ErSb (100) (Fm-3m) on top of RbHgF3 (100) (Pm-3m), lattice match 4 by r2SCAN+rVV10 -> shortest film–substrate distance 2.04 angstrom, interfacial dipole 0.0389 eV
PdCoO2 (01-12) (R-3m) on top of Mg3NF3 (100) (Pm-3m) by r2SCAN+rVV10 -> shortest film–substrate distance 1.96 angstrom, interfacial dipole 1.50 eV
I4/mmm In(110) on Fm-3m LaP(100) by r2SCAN+rVV10 -> shortest film–substrate distance 2.59 angstrom, interfacial dipole 0.629 eV
HfMo2 (110) (Fd-3m) on top of BiVO4 (010) (Pbcn) by r2SCAN+rVV10 -> shortest film–substrate distance 2.02 angstrom, interfacial dipole -0.806 eV
TmN (100) (Fm-3m) on top of NdAlO3 (01-12) (R-3c) by r2SCAN+rVV10 -> shortest film–substrate distance 2.17 angstrom
TiAlN2 (001) (P4/mmm) [rock salt (100)] on top of LiCoO2 (10-14) (R-3m) by r2SCAN+rVV10 -> shortest film–substrate distance 1.94 angstrom, interfacial dipole -1.65 eV
BiI3 (01-12) (R-3) on top of SiO2 (101) (P41212) by r2SCAN+rVV10 -> shortest film–substrate distance 2.08 angstrom, interfacial dipole -2.46 eV
I41md NbP(101) on P-4m2 AlInAs2(100) [zincblende (110)] by r2SCAN+rVV10 -> shortest film–substrate distance 2.28 angstrom, interfacial dipole 0.186 eV
SrPd2 (100) (Fd-3m) on top of NaInS2 (10-14) (R-3m) by r2SCAN+rVV10 -> shortest film–substrate distance 2.45 angstrom, interfacial dipole 0.299 eV
Fm-3m Pd(110) on C2/m MgV2O6(001) by r2SCAN+rVV10 -> shortest film–substrate distance 2.04 angstrom, interfacial dipole -0.209 eV
VN (100) (Fm-3m) on top of Ge3N4 (10-10) (P31c) by r2SCAN+rVV10 -> shortest film–substrate distance 1.88 angstrom, interfacial dipole -0.578 eV
Al (111) (Fm-3m) on top of PbPo (100) (Fm-3m) by r2SCAN+rVV10 -> shortest film–substrate distance 2.97 angstrom, interfacial dipole 0.0315 eV
AuSn4 (001) (Ccce) on top of As2Se3 (010) (P21/c) by r2SCAN+rVV10 -> shortest film–substrate distance 2.82 angstrom, interfacial dipole -0.251 eV
TbTe (100) (Fm-3m) on top of RuAl2 (111) (Fddd) by r2SCAN+rVV10 -> shortest film–substrate distance 2.81 angstrom, interfacial dipole -1.06 eV
NiAs (10-11) (P63/mmc) on top of ZnAl2S4 (111) (Fd-3m), lattice match 2 by r2SCAN+rVV10 -> shortest film–substrate distance 2.24 angstrom, interfacial dipole 0.767 eV
Pnma Ni2Ge(001) on P63/mmc Sc2O2S(0001) by r2SCAN+rVV10 -> shortest film–substrate distance 1.90 angstrom, interfacial dipole 0.844 eV
Zr2InN (0001) (P63/mmc) on top of Cu2ZnSiTe4 (103) (I-42m) by r2SCAN+rVV10 -> shortest film–substrate distance 2.65 angstrom, interfacial dipole 0.00553 eV
PtCoO2 (01-12) (R-3m) on top of BaZrO3 (110) (Pm-3m) by r2SCAN+rVV10 -> shortest film–substrate distance 1.89 angstrom, interfacial dipole 0.851 eV
Cmcm ScGe(001) on P63/mmc InSe(0001) by r2SCAN+rVV10 -> shortest film–substrate distance 2.80 angstrom, interfacial dipole -0.555 eV
Pd (110) (Fm-3m) on top of Ga2Te5 (100) (I4/m), lattice match 3 by r2SCAN+rVV10 -> shortest film–substrate distance 2.48 angstrom, interfacial dipole -0.622 eV
Os (10-10) (P63/mmc) on top of CaAl4O7 (100) (C2/c) by r2SCAN+rVV10 -> shortest film–substrate distance 1.99 angstrom, interfacial dipole 2.15 eV
SnO (001) (P4/nmm) on top of Ba2BiSbO6 (01-12) (R-3) by r2SCAN+rVV10 -> shortest film–substrate distance 3.32 angstrom
LaSe (100) (Fm-3m) on top of LaP (100) (Fm-3m) by r2SCAN+rVV10 -> shortest film–substrate distance 2.91 angstrom, interfacial dipole -1.13 eV
Rh2P (110) (Fm-3m) on top of PbTiO3 (100) (P4mm), lattice match 2 by r2SCAN+rVV10 -> shortest film–substrate distance 2.16 angstrom, interfacial dipole 0.845 eV
NiTe2 (0001) (P-3m1) on top of RbLaO2 (0001) (R-3m) by r2SCAN+rVV10 -> shortest film–substrate distance 3.83 angstrom, interfacial dipole 2.89 eV
Zr (10-10) (P63/mmc) on top of CdP2 (100) (Pna21) by r2SCAN+rVV10 -> shortest film–substrate distance 2.48 angstrom, interfacial dipole 0.0165 eV
ZrIr3 (100) (Pm-3m) on top of PbZrO3 (100) (Pbam) by r2SCAN+rVV10 -> shortest film–substrate distance 2.13 angstrom, interfacial dipole 1.09 eV
YH2 (110) (Fm-3m) on top of Cu2SnS3 (010) (Cc) by r2SCAN+rVV10 -> shortest film–substrate distance 2.66 angstrom, interfacial dipole -3.55 eV
HfB2 (11-20) (P6/mmm) on top of KMgF3 (100) (Pm-3m) by r2SCAN+rVV10 -> shortest film–substrate distance 2.13 angstrom, interfacial dipole 1.01 eV
ScAl3 (100) (Pm-3m) on top of GeF2 (011) (P212121) by r2SCAN+rVV10 -> shortest film–substrate distance 1.70 angstrom, interfacial dipole -0.0714 eV
Er (10-10) (P63/mmc) on top of Ba2ZrS4 (001) (I4/mmm) by r2SCAN+rVV10 -> shortest film–substrate distance 2.74 angstrom, interfacial dipole 1.18 eV
VN (100) (Fm-3m) on top of Ca4Bi2O (001) (I4/mmm) by r2SCAN+rVV10 -> shortest film–substrate distance 2.39 angstrom, interfacial dipole 0.0765 eV